## GeSi11 (P-4m2), ε_biax = +1.2% in the (001) plane
GFN1-xTB (tight binding) results
average electron effective mass: 0.38 m_e

## InN2Sc (P4/nmm)
AM05 results
average electron effective mass: 0.30 m_e

## F5OSn2 (C2/m)
LDA results
average electron effective mass: 0.49 m_e

## InAuS3 (C2/c), -2.4% biaxial strain in the (100) plane
PBE results
average electron effective mass: 0.54 m_e

## germanium(II) selenide (GeSe), two-dimensional crystal
PBE results
remark: doubtful
average electron effective mass: 0.20 m_e

## Br2Cl3F3 (Cm), -3.6% uniaxial strain along [010]
LDA results
remark: doubtful: it relaxed to a cell whose proportions differ from the given one's by over 8%
average electron effective mass: 0.90 m_e

## KInP2S7 (C2)
r2SCAN results
average electron effective mass: 1.29 m_e

## O8Pb6Si (P63mc)
PBEsol results
average electron effective mass: 0.39 m_e

## BiMgRb (P4/nmm), lattice parameters set to KMgBi values
r2SCAN results
average electron effective mass: 0.11 m_e

## N11Si6Y3 (P4bm), -1% [001] uniaxial strain
PBE results
average electron effective mass: 1.89 m_e

## Sc2AlGaSiO8 (Cm)
PBEsol results
average electron effective mass: 0.91 m_e

## Ge5SnN8 (Pm), -0.5% biaxial strain in the (100) plane
PBEsol results
average electron effective mass: 0.20 m_e